Computed values

r2SCAN + defect scattering theory gives interstitial oxygen in Pt2Al3 (P-3m1) (one host Pt atom pushed out of its lattice position) (remark: not checked against measurements; less reliable, as a host atom has left its site; spin-orbit coupling would change it) a residual resistivity in the dilute limit (averaged over directions) of 35.4 μΩ cm per at.%, a residual resistivity in the dilute limit (along a) of 27.7 μΩ cm per at.% and a residual resistivity in the dilute limit (along c) of 51.0 μΩ cm per at.%.
r2SCAN on r2SCAN+rVV10 geometries gives a C atom (bonded to O and Mo; C-O 1.21 Å, C-Mo 1.95 Å; one of 2 alike) of intact adsorbed Mo(CO)6 on clean (10-10) surface of AlN (coverage 1.08 × 10¹⁴ cm⁻²) (remark: a bond of the surface opens) a Bader charge of C (ground state) of 0.66 e, a Bader charge of C (with the core hole, counting its charge) of 0.08 e, an adsorbate's gain of Bader electrons with the core hole (which overstates the charge transfer) of 0.31 and a range of the initial-state C 1s shifts over the like atoms (highest less lowest) of 0.06 eV.
DFT-PBEsol predicts that the band of the antisymmetric C-H stretch of CH3 bonded to Si (6 modes per cell) at the reacting site after the step SiMe3(NMe2) → SiMe3* + NMe2* on uncovered GaAs(110) (cell area 1.4 nm²) (remark: not checked against measurements; the product may have lower forms; rough, from few k-points) has an infrared intensity (per cell, summed over both in-plane directions) of 14 km/mol.
DFT-HSE06 gives the calcium-chlorine pair (Ca_Al–Cl_O) in alpha-Al2O3 (R-3c) (charge +2, spin 1, about C1 symmetry, nucleus: O with 3 Al at 1.88 to 1.95 Å, 1 O at 2.13 Å and 1 Ca at 2.18 Å, 5.85 Å from the atom with the most spin) a principal ¹⁷O hyperfine value (smallest in size) of 3.45 MHz, a principal ¹⁷O hyperfine value (middle in size) of 3.62 MHz, a principal ¹⁷O hyperfine value (largest in size) of -108 MHz and a core-polarization part of the isotropic ¹⁷O hyperfine coupling of 31.0 MHz.
HSE06 on r2SCAN geometries predicts that an O atom (bonded to 2 In and 2 Zn; 3.37 Å from the defect) at an O vacancy with one H 2.0 Å away (charge -1; as H on metal; the missing O was bonded to 1 In, 1 Ga and 1 Zn; the metals nearest to the vacant site are Zn at 1.6 Å, Ga at 1.7 Å, In at 2.3 Å, Zn at 3.4 Å and In at 3.4 Å) in amorphous indium gallium zinc oxide with an atomic ratio of In:Ga:Zn = 5:1:6 (remark: such values missed their lab check; a learned potential made the glass; it may ionize in a larger cell; metals trap two of the electrons, and in HSE06 such forms are almost never as stable as charge +1; the sign means little, as η is near 1) has a quadrupole coupling C_Q of ¹⁷O of 3.47 MHz.
B2GP-PLYP-D3(BJ)//ωB97X-D3(BJ) predicts that the gas-phase dissociative ionization e⁻ + Sc(NH2)(OEt)2 → Sc(OEt)2⁺ + NH2 + 2 e⁻ (remark: not checked against measurements) has a thermochemical threshold energy at 0 K of 9.83 eV.
harmonic transition-state theory on optB88-vdW//rev-vdW-DF2 predicts that the reaction NH* → H* + N* on Al/Ni-terminated NiAl(110) precovered with 7.5 Al(CH3) per nm² (surface cell area 0.94 nm²) (remark: the same calculation in rev-vdW-DF2 missed its lab check on clean surfaces' barriers; an adsorbed state may be short-lived; the barrier may be too high, as the path starts above the reactants' lowest state; the surface itself rearranges; the layer rearranges into a higher form than its reference, and a lower one may exist) has a log10 of the forward rate constant in s⁻¹ (200 °C) of -14.9, a log10 of the forward rate constant in s⁻¹ (300 °C) of -9.9 and a log10 of the forward rate constant in s⁻¹ (400 °C) of -6.4.
DFT-HSE06 predicts that Sc on Ga's site next to a vacancy of N in wurtzite GaN (P63mc) (charge +2, spin 1/2, about Cs symmetry, nucleus: Ga with 3 N at 1.88 to 1.89 Å, 3.35 Å from the atom with the most spin) (remark: the isotropic part lacks core polarization) has an isotropic ⁶⁹Ga hyperfine coupling a of -40.3 MHz and an axial ⁶⁹Ga hyperfine coupling b (A∥ = a + 2b) of 18.7 MHz.
DFT-PBEsol predicts that the band of the C-H stretch of CH bonded to two C and O (one mode per cell) at the reacting site after the step AlMe2(OiPr) → AlMe(OiPr)* + Me* on Ru(0001) (clean) (cell area 1.0 nm²) (remark: such values missed their lab check in r2SCAN+rVV10; the product may have lower forms) has a harmonic wavenumber of 2767 cm-1.
r2SCAN molecular dynamics gives one impact of a neutral 25 eV He atom on bare W(100) (incident along the normal, on a line that passes 1.63 Å from W at the top and 1.06 Å from W 1.5 Å below the top, slab at 0 K, depths below the host's highest atom, negative above it) (remark: the slab is thin for this impact; one trajectory, not a mean) a depth of the projectile (at 379.9 fs) of 8.12 Å.
HSE06 on r2SCAN geometries gives a Zn atom (bonded to 4 O; 3.59 Å from the defect) at an O vacancy (charge +2; the missing O was bonded to 1 In, 1 Ga and 1 Zn; nearest metals Ga at 2.2 Å, In at 2.5 Å, Zn at 2.6 Å, In at 3.1 Å and Ga at 3.5 Å) in amorphous indium gallium zinc oxide with an atomic ratio of In:Ga:Zn = 3:2:1 (remark: such values missed their lab check; a learned potential made the glass) a quadrupole coupling C_Q of ⁶⁷Zn of 16.2 MHz.
DFT-r2SCAN gives B_i in the interfacial region of Si4O5N2 on Si(001) (0.5 Å into the amorphous Si4O5N2 from interface 2, bonded to 1 O + 2 Si at charge +1, bonded to 1 N + 1 O + 1 Si at charge -1) (remark: one site in one model; one charge is only metastable; its depth differs with its charge; the same calculation in HSE06 missed its lab check) a transition level above valence band of Si (+1/0) of 0.99 eV.
LAK ΔSCF on r2SCAN geometries gives a Zn atom (neighbours O at 1.97, 1.97 and 1.97 Å; H at 1.73 Å; nearest metal In at 3.00 Å; 1.73 Å from the defect) at an O vacancy with two H 4.3 Å away (charge 0; as two H on metals; the missing O was bonded to 4 In; the metals nearest to the vacant site are In at 2.2 Å, In at 2.7 Å, In at 2.7 Å, In at 2.9 Å and Zn at 3.0 Å) in a-InZnO (In:Zn = 1:2) (remark: not checked against measurements; a learned potential made the glass; includes a lasting rearrangement of the glass) a core-level Zn 2p binding-energy shift (relative to its element's mean in the defect-free film) of 0.11 eV.
DFT-r2SCAN gives RuSi (Pm-3m) ((100) biaxial tension, equal in-plane strains, zero out-of-plane normal stress) (remark: past the first instability in r2SCAN) a lowest phonon frequency (over a small supercell's wavevectors without the translations, negative if imaginary, at 8% biaxial strain) of -1.55 THz and a lowest phonon frequency (over a small supercell's wavevectors without the translations, negative if imaginary, at 12% biaxial strain) of -3.40 THz.
LAK on r2SCAN geometries gives an O atom (bonded to 1 In, 1 Ga and 1 Zn; to 1 In, 2 Ga and 1 Zn without the defect; 2.95 Å from the defect) at interstitial H (charge +1; as a hydroxyl; nearest metals Zn at 2.4 Å, Ga at 2.4 Å, Zn at 2.6 Å, In at 2.7 Å and Ga at 3.3 Å) in amorphous indium gallium zinc oxide with an atomic ratio of In:Ga:Zn = 1:1:4 (remark: such values missed their lab check; a learned potential made the glass; includes a lasting rearrangement of the glass) a quadrupole coupling C_Q of ¹⁷O of 4.14 MHz.
DFT-r2SCAN predicts that ZnSe (F-43m) with In replacing 3.12% of the Zn atoms (6.9×10²⁰ cm⁻³) (non-SOC calculation, ordered array of neutral impurities, host at its undoped r2SCAN lattice constants) (remark: not checked against measurements; its carriers are neither clearly free nor bound) has a shift of the valence band edge on doping (aligned at the host's cores) of -0.011 eV, a spectral weight kept by the valence band edge of 99 %, a share of the valence band edge on In of 0.4 % and a spin splitting of the valence band edge (minority minus majority) of 0.008 eV.
RPBE//rev-vdW-DF2 predicts that the reaction Ti(N(CH3)2)3(Cp)* → Ti(N(CH3)2)2(Cp)* + N(CH3)2* on Si-terminated C54-TiSi2(111) precovered with 3.3 N(CH3)2 per nm² (surface cell area 1.82 nm²) has an energy of the transition state relative to the gas-phase reactant of 2.95 eV.
TASK on r2SCAN+rVV10 geometries predicts that a short-circuited Rh(111)/Hf0.5Zr0.5O2(111)/Rh(111) capacitor with the film in the ferroelectric Pca2_1 phase (6 cation planes thick, ordered alloy, fcc Rh strained to fit the film, abrupt single-domain model, polarization counted from cubic fluorite, with 1/2 H added for each outermost cation at its top interface, polarized toward the top interface) (remark: not checked against measurements) has an out-of-plane electric field in the film (negative if it opposes the polarization) of 0.7 MV/cm.
LAK ΔSCF on r2SCAN geometries gives the nearest metal to an H on metal at an O vacancy holding one H (charge +1) in amorphous In-Zn oxide (In:Zn = 5:1) (remark: not checked against measurements; a learned potential made the glass; some sites include a lasting rearrangement of the glass) a scatter (1σ) of the core-level In 3d binding-energy shift (over 14 sites where that is In) of 0.23 eV and a scatter (1σ) of the core-level Zn 2p binding-energy shift (over 7 sites where that is Zn) of 0.09 eV.
DFT-r2SCAN gives platinum diffusion by exchange with a vacancy in Ta2N (P-31m) (substituting for Ta, as a complex with a vacant Ta site) (remark: this method missed its lab check) an activation energy of diffusion at a fixed vacancy concentration of 3.17 eV.
HSE06 on r2SCAN geometries gives an O atom (bonded to 1 In and 3 Zn; 3.67 Å from the defect) at interstitial H (charge -1; as H on metal; nearest metals In at 1.8 Å, Zn at 2.5 Å, Zn at 2.6 Å, Zn at 2.7 Å and Zn at 3.2 Å) in a-InZnO (In:Zn = 1:3) (remark: such values missed their lab check; a learned potential made the glass; usually not the lowest form at this charge; the sign means little, as η is near 1) a quadrupole coupling C_Q of ¹⁷O of -1.69 MHz.
DFT-HSE06 predicts that the hafnium-vacancy pair (Hf_Si–Vac_N) in β-Si3N4 (charge -2, spin 1/2, on the N site with 3 Si at a mean 1.74 Å, about Cs symmetry, nucleus: Si with 4 N at 1.68 to 1.76 Å, 3.06 Å from the atom with the most spin) (remark: the isotropic part lacks core polarization) has an isotropic ²⁹Si hyperfine coupling a of -7.04 MHz and an axial ²⁹Si hyperfine coupling b (A∥ = a + 2b) of -2.76 MHz.
r2SCAN+rVV10 predicts that acetylacetone (enol) adsorbed on bare diamond(100), with symmetric dimers (2×1) (coverage 0.99 per nm², intact) (remark: at best metastable, as a reacted form is lower in r2SCAN+rVV10) has a shortest bond from adsorbate C to surface C of 1.56 Å and a shortest bond from adsorbate O to surface C of 1.43 Å.
DFT-HSE06 gives the phosphorus-hydrogen pair (P_Si–H_i) in α-quartz SiO2 (μ_tot(q = 0) = 0 μB, μ_tot(q = -1) = 1 μB) (remark: one charge is never the lowest (negative U); one vibration describes it poorly; from an extrapolated curve; such values missed their lab check) a Huang Rhys factor (charge -1, from the geometry of charge 0) of 83.
LAK on r2SCAN geometries predicts that an In atom (bonded to 7 O; to 6 O without the defect; 2.78 Å from the defect) at interstitial H (charge -1; as a hydroxyl; nearest metals In at 2.6 Å, In at 2.8 Å, In at 2.8 Å, In at 2.8 Å and Ga at 2.8 Å) in a-InGaO (In:Ga = 2:1) (remark: such values missed their lab check, which had only other elements; a learned potential made the glass; metals trap two of the electrons, and in HSE06 such forms are almost never as stable as charge +1; includes a lasting rearrangement of the glass) has a quadrupole coupling C_Q of ¹¹⁵In of 257 MHz.
r2SCAN on HSE06 geometries gives an oxygen vacancy defect in ZrSiO4 (I4_1/amd) (charge +1, spin 1/2, about Cs symmetry, nucleus: Zr with 7 O at 2.03 to 2.27 Å, 3.78 Å from the atom with the most spin) (remark: this charge is never the stable one) a quadrupole coupling eQVzz/h of ⁹¹Zr of -53.9 MHz and a net spin on the atom (in its Voronoi cell) of 0.073 electrons.
ωB97M-V on a saddle from the learned potential OrbMol-v2 predicts that the gas-phase reaction Hf(CH3O)3Cp + Si(OH)3(Si(OH)3) → Hf(Si(OH)3)(CH3O)2Cp + Si(OH)3(OCH3) (second reactant: a molecular model of an oxygen vacancy, which is an Si-Si bond; surface modeled: silica) (remark: not checked against measurements; DFT didn't confirm this saddle) has a transition-state electronic energy relative to the separated reactants (singlet path, step 2 of 2) of -27.6 kJ/mol.
LAK on r2SCAN geometries gives an O atom (bonded to 2 In and 2 Ga at 1.85 to 2.39 Å) in amorphous indium gallium zinc oxide with an atomic ratio of In:Ga:Zn = 2:1:1 (pristine structure from quench run 8) (remark: such values missed their lab check; a learned potential made the glass) a quadrupole coupling C_Q of ¹⁷O of -2.93 MHz.
HSE06 on r2SCAN geometries gives substitutionally Al-doped Zn2SnO4 (P4122) (12.5% of Zn sites, 3.1×10²¹ cm⁻³) (ordered array of neutral impurities, 6 nearest-neighbor O, pure host's r2SCAN lattice, spin-orbit coupling neglected) (remark: not checked against measurements; the valence band edge is ill-defined) a shift on doping of the lowest level into which the valence band edge splits of -1.509 eV, a spectral weight of the lowest level into which the valence band edge splits of 10 %, a shift on doping of the second-lowest level into which the valence band edge splits of -0.087 eV, a spectral weight of the second-lowest level into which the valence band edge splits of 49 %, a shift on doping of the third-lowest level into which the valence band edge splits of 0.079 eV and a spectral weight of the third-lowest level into which the valence band edge splits of 24 %.
HISS + one-dimensional multiphonon theory with HSE06 coupling predicts that the nitrogen-zinc pair (N_O–Zn_Ga) in InGaZnO4 (P2/m) (with an ordered cation distribution, O site with local environment 2 Ga + 2 Zn, mean neighbour distance 1.99 Å, net spin moment 2 μB when the charge is +2 and 1 μB when it is +1, in a metastable geometry when it is +1) (remark: one charge is never the lowest (negative U); other routes probably dominate; such values missed their lab check badly, and real capture can be far faster) has a direct multiphonon capture cross-section at 300 K (electron capture at charge +2) of 1.8e-16 cm².
PBEsol + harmonic transition-state theory on rescaled r2SCAN geometries and vibrations gives argon interstitial migration in TaN (P-62m) (kick-out path with Ar replacing lattice N, fastest axis [001]) (remark: not checked against measurements; the small cell strains the interstitial, raising its energy; the small cell strains the saddle, raising its energy; one saddle of the network is mostly a move of host atoms, with an assumed prefactor; a lower path may have been missed; most of the impurity would be trapped at vacancies, so a measured diffusivity would be lower) a log10 of the diffusivity in m²/s (100 °C) of -48.2, a log10 of the diffusivity in m²/s (400 °C) of -29.2, a log10 of the diffusivity in m²/s (800 °C) of -20.4, an activation energy of diffusion (Arrhenius slope at 400 °C) of 3.17 eV and a log10 of the diffusion prefactor D0 in m²/s (400 °C) of -5.5.
rev-vdW-DF2 gives gaseous Ti(C6H6NO)2(OiPr)2 (C6H6NO has SMILES Cc1cccc([O-])n1) (from the P21/c polymorph, 8 formula units per primitive cell) a dipole moment of 3.88 D, a mean Ti-O bond length of 1.914 Å and a mean Ti-N bond length of 2.242 Å.